First-principles data

C2GeSi11 (R3m), under uniaxial strain of -1.6% in the [0001] direction
functional: r2SCAN
min. optical phonon freq. at Γ (imag. as negative): 62.76 1/cm

Al2BGa3P6 (Pmm2)
functional: DD-PBE0+SOC
theoretical minimum direct band gap: 1.404 eV

AlB2P3 (P3m1), under 12 GPa
functional: PET-OMAD-S (machine-learned potential)
atomic volume: 13.0 A^3/atom

Cl6Cs2SnSr (Fm-3m)
functional: vdW-DF-cx
remark: doubtful: it includes the strain energy of another functional's geometry
formation energy from the elements: -2.21 eV atom⁻¹

AlAsGa2InP3 (Pm)
functional: HSE06
theoretical minimum direct band gap: 1.906 eV

Mg3OSn (Pm-3m)
functional: MACE-MPA-0 (machine-learned potential)
atomic volume: 16.3 A^3/atom

Pt (Fm-3m), +3% uniaxial strain along [111]
functional: PBEsol
remark: doubtful
phonon-limited resistivity along the c axis at room temperature: 9.777 μΩ cm
electron-phonon coupling constant λ: 0.587
observed: unstrained Pt (Fm-3m): resistivity 10.6 μΩ cm (wire), electron–phonon coupling constant 0.6 (empirical, from tunnelling, Tc and specific heat)

Mg7S2Se2Te3 (C2/m)
functional: r2SCAN
atomic volume: 22.1 A^3/atom

F6InSb (R-3), same cell size and shape as SbRhF6
functional: evGW0@PBEsol
theoretical minimum direct band gap: 5.976 eV

CaGe2PtSi (I4mm)
functional: WC
density of states within about 0.2 eV of the Fermi energy: 0.325 states/eV per atom

AuV (P4/nmm)
functional: LDA
remark: doubtful
bulk modulus B: 206 GPa

AsB4PSb2 (R3m)
functional: N12
min. optical phonon freq. at Γ (imag. as negative): 80.92 1/cm